The etch step (*O)3SiH + HCl(g) → (*O)3SiCl + H2(g) (HCl replacing H) on α-cristobalite SiO2(101) with 4.9 Si-H per nm² (lateral cell size: 1.63 nm²) was studied in rev-vdW-DF2//r²SCAN+rVV10 (remark: r2SCAN+rVV10 missed its lab check on barriers), where its activation energy from the adsorbed state equals 1.70 eV, its relative TS energy (separated reactants = 0) equals 1.45 eV, its reverse activation barrier with respect to the adsorbed final state equals 2.42 eV and its overall energy barrier (largest increase from any state to a subsequent one, including desorption) equals 1.70 eV.